Simulation summary

We ran HSE06 hybrid DFT on triclinic ruthenium tetraphosphide and found that its calculated VBM–CBM gap is 1.95 eV. As measured, RuP4 (P-1) has a band gap of 0.64 eV (h, triclinic, powder, 400 to 550 K, thermal gap, twice the resistivity activation energy, resistivity vs temperature). When YAgOSe (space group R3m) (under an applied pressure of 4 GPa) is calculated with DFT (PBE), the calculated VBM–CBM gap is 0.35 eV.